tetragonal Mg₂Sn₅ (space group #127) was studied in HSE12 (remark: doubtful), where its average DOS within approximately ±0.4 eV of the Fermi level equals 0.384 states/eV per atom.

Neutral V_In (site 1 of 5) in monoclinic In₅GaPSb₅ (space group #8) (36-atom cell, from the pure elements) was studied in r2SCAN (remark: doubtful), where its E_f equals 2.56 eV.

Within HSE06, MgPt2Ga (space group P63/mmc) is found to have an average DOS within approximately ±0.4 eV of the Fermi level of 0.315 states/eV per atom.

orthorhombic SrMgGe(100) (space group #62) (15.5 Å film) was studied in SCAN, where its work function Φ equals 4.23 eV.

A neutral P vacancy in BaRuRhP2 (space group I-4m2) (25-atom cell, from the pure elements) was studied in HSE06 (remark: doubtful: it includes the strain energy of another functional's geometry), where its E_f equals 3.49 eV.

Within HISS, cubic RbNa₂Bi(110) (space group #225) (16.9 Å film) (remark: doubtful: it includes the strain energy of another functional's geometry) is found to have a surface energy σ of 0.26 J/m2.

Te substituting for Se (site 1 of 3) in TaSn2S3Se3 (space group P3m1) (1 in 12) was studied in rVV10, where its average DOS within approximately ±0.4 eV of the Fermi level equals 0.328 states/eV per atom.

A two-dimensional crystal of trigonal InSiTe₃ (space group #162) (1 layer) was studied in LDA, where its IP equals 5.43 eV.

Sb substituting for Zn (4-fold site) in Zn3Ga2Si3N8 (space group Cmm2) (1 in 6) was studied in OFR2 (remark: doubtful: the moment doesn't fit the electron count, so bands are partly filled on this k-mesh), where its total spin moment ms of the cell equals 0.851 μ_B and its highest spin magnetic moment among all atomic sites equals 0.210 μ_B.

monoclinic In₂Ti₂O₇ (space group #12) was studied in HSE06, where its calculated lowest direct bandgap equals 4.884 eV.

Within revTPSS, Sn substituting for Al (next to 11 Al and 1 Ni) in NiAl8 (space group I4/mmm) (1 in 24) (remark: doubtful: it includes the strain energy of another functional's geometry) is found to have a substitution energy of 0.63 eV.

The (001) surface of NiBi2O6 (space group P42/mnm) (4.9 Å film) was studied in PBEsol, where its average DOS within approximately ±0.2 eV of the Fermi level equals 0.879 states/eV per atom, its DOS spin polarization near EF equals -90.88 % and its highest spin magnetic moment among all atomic sites equals 0.385 μ_B.

monoclinic AgNCO (space group #11) was studied in M11, where its median of the optical transition energies equals 12.55 eV.

Within r2SCAN+rVV10, the (10-10) surface of FeCo8Ni3 (space group P-31m) (11.1 Å film) is found to have a work function Φ of 4.56 eV.

A neutral Au vacancy in CaAuZn3 (space group C2/c) (30-atom cell) was studied in SG4, where its average DOS within approximately ±0.4 eV of the Fermi level equals 0.452 states/eV per atom.

triclinic Hf₄Ni₂AsP (space group #2) was studied in OFR2 (remark: doubtful: it includes the strain energy of another functional's geometry), where its formation energy per atom equals -0.92 eV/atom.

Within SevenNet-0 (machine-learned potential), neutral Hᵢ in tetragonal Sr₂Rh₃CuGa₄ (space group #115) (30-atom cell, from the pure elements) is found to have an E_f of -0.23 eV.

Within PET-OMat-S (machine-learned potential), rhombohedral Mo₄CoGaSe₇S (space group #160) is found to have a G_VRH of 36.93 GPa, a Young's modulus (Voigt–Reuss–Hill average) of 98.66 GPa, a largest normal-mode wavenumber at the simulation cell's Brillouin-zone center of 374.5 1/cm, a mixing enthalpy with respect to F4̄3m Mo₄CoGaS₈ and F4̄3m Mo₄CoGaSe₈ of 37.02 meV per atom, a Poisson's ratio νH in the Hill approximation of 0.336 and an aggregate compressional wave velocity VP of 4.804 km s⁻¹.

Within PBEsol, Sr_Ba (6-fold site) in monoclinic Ba₂TiO₄ (space group #14) (1 in 8) is found to have a calculated largest spacing between adjacent energy levels near the Fermi level of 4.222 eV and a calculated energy gap between occupied and unoccupied states of 4.222 eV.

Within PBEsol, tetragonal AgAl₃(100) (space group #129) (12.9 Å film) is found to have a surface energy σ of 1.08 J/m2.

Within PET-MAD-S 1.6 (machine-learned potential), rhombohedral V₄Mo (space group #166) is found to have a volume of 13.9 Å^3/atom.

Within PBEsol+D3(BJ), trigonal CaZnO₂(101̄0) (space group #152) (11.0 Å film) is found to have a conduction band minimum below the vacuum level of 2.21 eV.

Zr_Ta in tetragonal TiTaSn₄ (space group #140) (1 in 4) was studied in PBEsol, where its average DOS within approximately ±0.4 eV of the Fermi level equals 0.721 states/eV per atom.

Within r2SCAN, neutral V_B (site 3 of 5) in monoclinic InB₅N₄As₂ (space group #8) (36-atom cell) is found to have a max. displacement of host atoms of 0.324 Å.

Ca_La (15-fold site) in monoclinic La₂Zn₅Sn (space group #11) (1 in 8) was studied in HSE06 (remark: doubtful: it includes the strain energy of another functional's geometry), where its substitution energy equals 0.89 eV.

Li substituting for Zn in ZnGa2SSe3 (space group P1) (1 in 5) was studied in PBEsol+D3(BJ), where its calculated largest spacing between adjacent energy levels near the Fermi level equals 1.833 eV and its calculated energy gap between occupied and unoccupied states equals 0.000 eV.

Within HSE06, neutral V_Al (site 1 of 2) in hexagonal YNi₂Al₃ (space group #191) (36-atom cell) is found to have an average DOS within approximately ±0.4 eV of the Fermi level of 0.368 states/eV per atom.

monoclinic Fe₃Co₂Ni₇ (space group #5) was studied in SevenNet-0 (machine-learned potential) (remark: without LO-TO splitting), where its top zone-centre optical mode equals 280 1/cm.

Within PBEsol, neutral Ti_Ga in tetragonal TiGaAl (space group #141) (24-atom cell, from the pure elements) is found to have an E_f of 0.50 eV.

orthorhombic Sr₂SiO₄ (space group #70) was studied in rigid-ion Morse (force field), where its volume equals 15.6 Å^3/atom.

Within PBEsol, neutral In_P (next to 4 In) in monoclinic In₆AlP₂As₅ (space group #8) (42-atom cell, from the pure elements) is found to have an E_f of 2.26 eV.

Within r2SCAN, Ta4TiRu7 (space group P3m1) is found to have a density of 13.05 g cm⁻³, an average distance from each atom to its closest neighbor of 2.629 Å, a unit-cell parameter a of 5.183 Å, a c lattice constant of 8.089 Å, an average distance between Ti and its 6 nearest neighbours of 2.966 Å and an average distance between Ta and its 6 nearest neighbours of 2.850 Å.